a-In–Ga–Zn–O with cation ratio In:Ga:Zn = 3:2:1, O atom (bonded to 2 Ga and 1 Zn; 3.84 Å from the defect) at interstitial H (charge +1; as a hydroxyl; nearest metals Ga at 2.4 Å, Zn at 2.5 Å, Ga at 2.8 Å, Zn at 2.9 Å and Ga at 3.1 Å); LAK on r2SCAN geometries (remark: such values missed their lab check; a learned potential made the glass); ¹⁷O quadrupolar coupling constant C_Q: 4.93 MHz
amorphous In-Ga-O with In:Ga = 1:1, O atom (bonded to 1 In and 2 Ga; 2.65 Å from the defect) at an O vacancy holding one H (charge +1; as H on metal; the missing O was bonded to 1 In and 2 Ga; nearest metals Ga at 1.9 Å, Ga at 1.9 Å, In at 2.4 Å, In at 3.4 Å and Ga at 3.5 Å); HSE06 on r2SCAN geometries (remark: such values missed their lab check; a learned potential made the glass); ¹⁷O quadrupolar coupling constant C_Q: 5.67 MHz
amorphous In-Ga-O with In:Ga = 2:1, O atom (bonded to 2 In and 1 Ga at 1.84 to 2.06 Å), non-defective cell, melt-quench realization 6; LAK on r2SCAN geometries (remark: such values missed their lab check; a learned potential made the glass); ¹⁷O quadrupolar coupling constant C_Q: 4.55 MHz
amorphous In-Ga-O with In:Ga = 3:1, O atom (bonded to 3 In and 1 Ga; 3.16 Å from the defect) at interstitial H (charge +1; as a hydroxyl; nearest metals Ga at 2.5 Å, In at 2.5 Å, Ga at 2.7 Å, In at 2.7 Å and Ga at 3.0 Å); DFT-r2SCAN (remark: such values missed their lab check; a learned potential made the glass; includes a lasting rearrangement of the glass); ¹⁷O quadrupolar coupling constant C_Q: -1.82 MHz; quadrupolar asymmetry parameter η_Q: 0.74
a-In–Ga–Zn–O with cation ratio In:Ga:Zn = 2:3:1, O atom (bonded to 2 In and 1 Ga; 2.31 Å from the defect) at an O vacancy holding one H (charge -1; as H on metal; the missing O was bonded to 1 In, 2 Ga and 1 Zn; nearest metals Ga at 1.6 Å, Ga at 1.8 Å, Zn at 2.5 Å, In at 2.8 Å and Ga at 3.3 Å); LAK on r2SCAN geometries (remark: such values missed their lab check; a learned potential made the glass; metals trap two of the electrons, and in HSE06 such forms are almost never as stable as charge +1); ¹⁷O quadrupolar coupling constant C_Q: 5.05 MHz
amorphous In-Zn-O with In:Zn = 1:3, O atom (bonded to 2 In and 2 Zn; 3.89 Å from the defect) at an O vacancy holding two H (charge +2; as one H on metal and a hydroxyl; the missing O was bonded to 4 Zn; nearest metals Zn at 1.9 Å, Zn at 1.9 Å, Zn at 2.1 Å, Zn at 3.2 Å and Zn at 3.4 Å); LAK on r2SCAN geometries (remark: such values missed their lab check; a learned potential made the glass); ¹⁷O quadrupolar coupling constant C_Q: 3.94 MHz
a-In–Ga–Zn–O with cation ratio In:Ga:Zn = 10:1:1, O atom (bonded to 2 In and 1 Zn; 1.42 Å from the defect) at interstitial H (charge +1; as a hydroxyl; nearest metals In at 2.5 Å, In at 2.6 Å, In at 2.6 Å, In at 2.7 Å and In at 3.2 Å); HSE06 on r2SCAN geometries (remark: such values missed their lab check; a learned potential made the glass); ¹⁷O quadrupolar coupling constant C_Q: 5.71 MHz
amorphous In-Ga-O with In:Ga = 1:2, O atom (bonded to 3 Ga; 3.77 Å from the defect) at an O vacancy holding one H (charge -1; as H on metal; the missing O was bonded to 2 In and 1 Ga; nearest metals In at 1.9 Å, In at 1.9 Å, Ga at 1.9 Å, In at 3.3 Å and Ga at 3.5 Å); HSE06 on r2SCAN geometries (remark: such values missed their lab check; a learned potential made the glass; metals trap two of the electrons, and in HSE06 such forms are almost never as stable as charge +1); ¹⁷O quadrupolar coupling constant C_Q: 5.81 MHz
amorphous Ga-Zn oxide (Ga:Zn = 1:1), O atom (bonded to 1 Ga and 3 Zn; 3.48 Å from the defect) at an O vacancy (charge +2; the missing O was bonded to 2 Ga and 1 Zn; nearest metals Zn at 2.1 Å, Ga at 2.1 Å, Ga at 2.5 Å, Ga at 3.1 Å and Ga at 3.7 Å); HSE06 on r2SCAN geometries (remark: such values missed their lab check; a learned potential made the glass; includes a lasting rearrangement of the glass); ¹⁷O quadrupolar coupling constant C_Q: -3.24 MHz
amorphous In-Ga-Zn oxide (In:Ga:Zn = 3:1:1), O atom (bonded to 3 In and 1 Zn; 2.65 Å from the defect) at an O vacancy with one H 2.9 Å away (charge -1; as H on metal; the missing O was bonded to 2 In, 1 Ga and 1 Zn; the metals nearest to the vacant site are Ga at 1.4 Å, In at 2.0 Å, In at 2.2 Å, Zn at 2.4 Å and Ga at 3.2 Å); HSE06 on r2SCAN geometries (remark: such values missed their lab check; a learned potential made the glass; the structure isn't a minimum in HSE06; it may ionize in a larger cell; metals trap two of the electrons, and in HSE06 such forms are almost never as stable as charge +1); ¹⁷O quadrupolar coupling constant C_Q: -2.64 MHz
amorphous In-Zn-O with In:Zn = 5:1, O atom (bonded to 4 In; 3.54 Å from the defect) at an O vacancy (charge 0; the missing O was bonded to 3 In; nearest metals In at 1.8 Å, In at 1.9 Å, In at 2.4 Å, Zn at 3.0 Å and In at 3.8 Å); DFT-r2SCAN (remark: such values missed their lab check; a learned potential made the glass); ¹⁷O quadrupolar coupling constant C_Q: 1.23 MHz; quadrupolar asymmetry parameter η_Q: 0.84
a-In–Ga–Zn–O with cation ratio In:Ga:Zn = 2:1:2, O atom (bonded to 2 In and 1 Zn; 3.02 Å from the defect) at interstitial H (charge -1; as H on metal; nearest metals Zn at 1.6 Å, Ga at 2.9 Å, In at 3.0 Å, Zn at 3.0 Å and In at 3.5 Å); LAK on r2SCAN geometries (remark: such values missed their lab check; a learned potential made the glass; usually not the lowest form at this charge); ¹⁷O quadrupolar coupling constant C_Q: 4.07 MHz
amorphous In-Zn oxide (In:Zn = 1:5), O atom (bonded to 4 Zn; 2.01 Å from the defect) at interstitial H (charge +1; as a hydroxyl; nearest metals In at 2.5 Å, Zn at 2.5 Å, Zn at 2.6 Å, Zn at 2.8 Å and Zn at 2.8 Å); DFT-r2SCAN (remark: such values missed their lab check; a learned potential made the glass; includes a lasting rearrangement of the glass); ¹⁷O quadrupolar coupling constant C_Q: -2.21 MHz; quadrupolar asymmetry parameter η_Q: 0.45
amorphous Ga-Zn-O with Ga:Zn = 5:1, O atom (bonded to 3 Ga; 3.38 Å from the defect) at interstitial H (charge -1; as a hydroxyl; nearest metals Ga at 2.4 Å, Ga at 2.5 Å, Ga at 2.6 Å, Ga at 2.6 Å and Ga at 2.9 Å); HSE06 on r2SCAN geometries (remark: such values missed their lab check; a learned potential made the glass; metals trap two of the electrons; includes a lasting rearrangement of the glass); ¹⁷O quadrupolar coupling constant C_Q: 5.48 MHz
a-In–Ga–Zn–O with cation ratio In:Ga:Zn = 2:1:3, O atom (bonded to 2 In and 2 Zn; 2.84 Å from the defect) at an O vacancy holding two H (charge +2; as one H on metal and a hydroxyl; the missing O was bonded to 3 In and 1 Zn; nearest metals In at 2.1 Å, In at 2.1 Å, Zn at 2.5 Å, In at 2.6 Å and Zn at 3.2 Å); DFT-r2SCAN (remark: such values missed their lab check; a learned potential made the glass); ¹⁷O quadrupolar coupling constant C_Q: 1.74 MHz; quadrupolar asymmetry parameter η_Q: 0.66
amorphous Ga-Zn-O with Ga:Zn = 1:2, O atom (bonded to 3 Ga; 3.97 Å from the defect) at an O vacancy with one H 2.6 Å away (charge -1; as H on metal; the missing O was bonded to 4 Zn; the metals nearest to the vacant site are Zn at 1.5 Å, Zn at 1.6 Å, Zn at 1.8 Å, Zn at 2.1 Å and Zn at 3.5 Å); LAK on r2SCAN geometries (remark: such values missed their lab check; a learned potential made the glass; metals trap two of the electrons, and in HSE06 such forms are almost never as stable as charge +1); ¹⁷O quadrupolar coupling constant C_Q: 4.51 MHz
amorphous In-Zn-O with In:Zn = 2:1, O atom (bonded to 3 In and 1 Zn; to 4 In and 1 Zn without the defect; 2.65 Å from the defect) at interstitial H (charge -1; as a hydroxyl; nearest metals Zn at 2.3 Å, In at 2.5 Å, In at 2.7 Å, In at 2.8 Å and In at 2.9 Å); LAK on r2SCAN geometries (remark: such values missed their lab check; a learned potential made the glass; it may ionize in a larger cell; metals trap two of the electrons, and in HSE06 such forms are almost never as stable as charge +1); ¹⁷O quadrupolar coupling constant C_Q: -2.02 MHz
amorphous Ga-Zn oxide (Ga:Zn = 2:1), O atom (bonded to 2 Ga and 1 Zn; 2.81 Å from the defect) at an O vacancy holding one H (charge -1; as H on metal; the missing O was bonded to 2 Ga and 1 Zn; nearest metals Ga at 1.8 Å, Ga at 1.9 Å, Ga at 3.1 Å, Ga at 3.1 Å and Zn at 3.3 Å); HSE06 on r2SCAN geometries (remark: such values missed their lab check; a learned potential made the glass; metals trap two of the electrons); ¹⁷O quadrupolar coupling constant C_Q: 4.57 MHz
amorphous In-Ga oxide (In:Ga = 1:5), O atom (bonded to 3 Ga; 3.60 Å from the defect) at interstitial H (charge +1; as a hydroxyl; nearest metals Ga at 2.4 Å, Ga at 2.5 Å, Ga at 2.7 Å, Ga at 2.7 Å and In at 3.5 Å); HSE06 on r2SCAN geometries (remark: such values missed their lab check; a learned potential made the glass; includes a lasting rearrangement of the glass); ¹⁷O quadrupolar coupling constant C_Q: 7.21 MHz
a-In–Ga–Zn–O with cation ratio In:Ga:Zn = 1:3:2, O atom (bonded to 1 In and 2 Zn; 3.79 Å from the defect) at interstitial H (charge -1; as a hydroxyl; nearest metals Ga at 2.4 Å, Ga at 2.7 Å, Ga at 2.7 Å, Zn at 2.7 Å and Zn at 2.7 Å); HSE06 on r2SCAN geometries (remark: such values missed their lab check; a learned potential made the glass; metals trap two of the electrons, and in HSE06 such forms are almost never as stable as charge +1; includes a lasting rearrangement of the glass); ¹⁷O quadrupolar coupling constant C_Q: 5.77 MHz
a-In–Ga–Zn–O with cation ratio In:Ga:Zn = 4:1:1, O atom (bonded to 4 In; to 3 In without the defect; 3.79 Å from the defect) at interstitial H (charge -1; as a hydroxyl; nearest metals Zn at 2.5 Å, In at 2.5 Å, In at 2.7 Å, In at 2.8 Å and In at 3.0 Å); DFT-r2SCAN (remark: such values missed their lab check; a learned potential made the glass; metals trap two of the electrons, and in HSE06 such forms are almost never as stable as charge +1; includes a lasting rearrangement of the glass); ¹⁷O quadrupolar coupling constant C_Q: -2.46 MHz; quadrupolar asymmetry parameter η_Q: 0.77
amorphous In-Zn-O with In:Zn = 1:2, O atom (bonded to 1 In and 2 Zn; to 1 In and 3 Zn without the defect; 1.68 Å from the defect) at interstitial H (charge -1; as a hydroxyl; nearest metals Zn at 2.2 Å, Zn at 2.4 Å, Zn at 2.5 Å, In at 2.7 Å and In at 2.7 Å); LAK on r2SCAN geometries (remark: such values missed their lab check; a learned potential made the glass; metals trap two of the electrons, and in HSE06 such forms are almost never as stable as charge +1; includes a lasting rearrangement of the glass); ¹⁷O quadrupolar coupling constant C_Q: 3.13 MHz
Ga₂O₃ in the amorphous phase, O atom (bonded to 3 Ga; 2.33 Å from the defect) at an O vacancy (charge +2; the missing O was bonded to 3 Ga; nearest metals Ga at 1.9 Å, Ga at 2.4 Å, Ga at 2.7 Å, Ga at 3.0 Å and Ga at 3.2 Å); HSE06 on r2SCAN geometries (remark: such values missed their lab check; a learned potential made the glass); ¹⁷O quadrupolar coupling constant C_Q: 6.27 MHz
a-In–Ga–Zn–O with cation ratio In:Ga:Zn = 1:4:1, O atom (bonded to 1 In, 1 Ga and 1 Zn at 1.78 to 2.09 Å), non-defective cell, melt-quench realization 5; r2SCAN with semicore states (remark: such values missed their lab check; a learned potential made the glass); ¹⁷O quadrupolar coupling constant C_Q: -4.53 MHz